Simulation summary

## Ru2IrNi2Al5 in P4mm
PBE results
density of states within about 0.2 eV of the Fermi level: 0.447 states/eV per atom

## hcp titanium
LDA results
density of states within about 0.2 eV of the Fermi level: 1.066 states/eV per atom
mean Fermi velocity: 2.733 10⁵ m/s
energy relative to the P6/mmm structure: 24.03 meV/atom

## Nb4AsP3 in Cm, +3% biaxial strain in the (001) plane, other dimensions held
PBE results
remark: doubtful
density of states within about 0.2 eV of the Fermi level: 0.165 states/eV per atom

## Hf3Ti3C4 in P3m1, at 12 GPa
WC results
density of states within about 0.2 eV of the Fermi level: 0.406 states/eV per atom